Simulation summary

Ca5Au2 [P-1] / HSE06 hybrid DFT / density of electronic states g(E) within roughly 0.4 eV on either side of the Fermi level: 0.650 states/eV per atom
SiSn [Pnnm] / HSE06 hybrid DFT / calculated minimum direct band gap: 1.165 eV